DFT results

When tetragonal YCuMnGe2 (I-4m2, no. 119) (uniaxial [110] strain of +1.5%) is calculated with r²SCAN+rVV10, the density of electronic states g(E) within roughly 0.2 eV on either side of the Fermi level is 0.400 states/eV per atom, the spin polarization ratio near the Fermi energy is -35.71 %, the maximum spin magnetic moment on a single atom is 3.630 μ_B, the strain energy Es is 1.596 meV/atom and the longitudinal stress in uniaxial tension (+) or compression (−) is 1.958 GPa.
We ran HSE06 hybrid DFT on tetragonal La2Pd2PBiO2 (P4mm, no. 99) and found that its density of electronic states g(E) within roughly 0.2 eV on either side of the Fermi level is 0.355 states/eV per atom.
When hexagonal YbHgSn (P6_3mc, no. 186) ((0001) biaxial strain, ε = +2%) is calculated with DFT (PBEsol) (remark: doubtful: two programs disagree under PBEsol), the density of electronic states g(E) within roughly 0.2 eV on either side of the Fermi level is 1.562 states/eV per atom.
When trigonal Sc3Sb2Se (P-3m1, no. 164) is calculated with TM, the calculated energy band gap is 0.0 eV.